Formula & Case & Functional & Remark & Result \\
\hline
otherwise H-terminated 4H-SiC(000-1) with bilayer steps & reaction AlCl3(g) → AlCl2* + Cl* (dissociative adsorption) at two neighbouring atoms of a step's edge (bare Si and bare Si), 2.62 nm² slab cell & ωB97M-V//r2SCAN+rVV10 & not checked against measurements; a structure isn't fully relaxed; its electronic state is in doubt & reactant adsorption energy (negative if bound) -3.77 eV \\
otherwise hydrogen-terminated Si(001) 2x1 surface & reaction SiHCl3(g) → SiHCl2* + Cl* (dissociative adsorption; SiHCl2 goes to the Sn atom and Cl to the Si atom) at the two atoms of one dimer (bare Si and bare Sn), 2.36 nm² slab cell & RPBE//r2SCAN+rVV10 & not checked against measurements & reactant adsorption energy (negative if bound) 0.17 eV; E_rxn (product vs. separated reactants) -0.98 eV \\
H-covered Si(110) with one adatom bound to each topmost Si & etch step (*Si)(*SiH)2SiH + H2O(g) → (*Si)(*SiH)2Si(OH) + H2(g) (H2O replacing H), periodic slab with a lateral area of 1.25 nm² & HSE06-D3(BJ)//r2SCAN+rVV10 & not checked against measurements & E_ads of the reactant (negative if bound) -0.13 eV; relative energy of the separated products (separated reactants = 0) -0.48 eV; ΔE_rxn from isolated reactants to adsorbed products (before desorption) -0.54 eV; E_des of the gaseous product 0.06 eV \\
(0001) surface of β-Si3N4 covered with NH2 (6.0 nm⁻²) and NH (6.0 nm⁻²) & reaction N-SiH3* + NH2 → N-SiH2* + NH3 (hydrogen abstraction by a radical; following N-H* + SiH3(NiPr2) → N-SiH3* + HNiPr2; the grafted Si is bonded to one NH of the surface), periodic cell with a 1.50 nm² cross section & HSE06-D3(BJ)//r2SCAN+rVV10 & not checked against measurements; no other adsorption site was searched & E_ads before reaction (negative = bound) -0.13 eV \\
pristine Al(111) surface & reaction Hf(NMe2)4 → Hf(NMe2)3* + NMe2* (dissociative adsorption), 1.10 nm² slab cell & r2SCAN+rVV10 & not checked against measurements & reactant adsorption energy (negative if bound) -1.82 eV; E_rxn (product vs. separated reactants) -1.16 eV; reaction energy relative to the separated reactants, product at the best site found -1.32 eV \\
chlorine-terminated Si(001)-2×1 surface & reaction SiH4(g) + Cl* → SiH3* + HCl(g) (exchange with a surface group; the two bonds swap partners) at a surface Ge atom next to Ge, 2.36 nm² slab cell & HSE06-D3(BJ)//r2SCAN+rVV10 & not checked against measurements & reactant adsorption energy (negative if bound) -0.18 eV \\
α-quartz SiO2(0001) with 9.7 × 10¹⁴ F atoms/cm² & etch step (*O)SiF3 + HF(g) → *OH + SiF4(g) (HF breaking the last Si-O back bond; once the site has reacted with 1 HF), periodic slab with a lateral area of 1.44 nm² & HSE06-D3(BJ)//r2SCAN+rVV10 with a CCSD(T) cluster correction & not checked against measurements & E_ads of the reactant (negative if bound) -0.23 eV; relative energy of the separated products (separated reactants = 0) -0.11 eV; ΔE_rxn from isolated reactants to adsorbed products (before desorption) -0.50 eV; E_des of the gaseous product 0.39 eV \\
Ge(110), with one H on each top Ge atom & etch step (*Ge)(*GeH)2GeF + H2O(g) → (*Ge)(*GeH)GeF(OH) + *GeH2 (H2O breaking the Ge-Ge chain bond), 1.36 nm² cell & HSE06-D3(BJ)//r2SCAN+rVV10 with a ωB97M-V cluster correction & not checked against measurements & E_ads of the reactant (negative if bound) -0.29 eV; energy of reaction (infinitely separated reactants to product) 0.76 eV \\
monolayer WS2 & etch step ClF3(g) → ClF2 (near the surface, with no covalent bond to it) + F (on 1 S), where the ClF2 is held as an anion (ClF3 breaking its Cl-F bond), periodic slab with a lateral area of 1.39 nm² & rev-vdW-DF2//r2SCAN+rVV10 & not checked against measurements & E_ads of the reactant (negative if bound) -0.40 eV; energy of reaction (infinitely separated reactants to product) -0.33 eV \\
bare zinc-blende ZnS(110) & etch step HBr(g) → Br (on 1 Zn) + H (on 1 S) (HBr splitting its H-Br bond, starting over Zn and S), lateral cell area of 1.22 nm² & HSE06-D3(BJ)//r2SCAN+rVV10 & not checked against measurements & reactant adsorption energy before reaction (negative means binding) -0.47 eV; product energy with respect to the separated reactants -0.72 eV \\
fluorinated monoclinic HfO2(-111), with 18.3 F per nm² & ligand transfer F* + SiHCl(CH3)2 → Cl* + SiHF(CH3)2, which hands Cl to a top Hf atom (originally bonded to 5 F and 3 O), 1.31 nm² cell & ωB97M-V//r2SCAN+rVV10 & not checked against measurements; the starting site has a lower form; the surface is metastable, as it has a lower form & reactant adsorption energy before reaction (negative means binding) -0.66 eV; energy of reaction from the isolated reactants to the adsorbed products, without desorption 0.44 eV \\
clean a-InGaZnO4 surface & etch step Br2(g) → Br (on 1 In and 1 Zn) + Br (on 1 O) (Br2 breaking its Br-Br bond), periodic slab with a lateral area of 1.16 nm² & RPBE//r2SCAN+rVV10 & not checked against measurements; one patch of a glass that a learned potential made & E_ads of the reactant (negative if bound) -0.52 eV; energy of reaction (infinitely separated reactants to product) -0.13 eV \\
GaN(0001) with NH2 (θ = 0.75) and NH3 (θ = 0.25) coadsorbed on separate surface Ga atoms & etch step *Ga + *NH2 + HF(g) → *Ga-F + NH3(g) (HF turning NH2 into NH3), lateral cell area of 1.05 nm² & rev-vdW-DF2//r2SCAN+rVV10 & not checked against measurements; the polar slab has an unscreened field & reactant adsorption energy before reaction (negative means binding) -0.45 eV; ΔEr from isolated reactants to desorbed products -1.25 eV; ΔE (separated reactants → separated products, best site) -1.25 eV; energy of reaction from the isolated reactants to the adsorbed products, without desorption 0.06 eV \\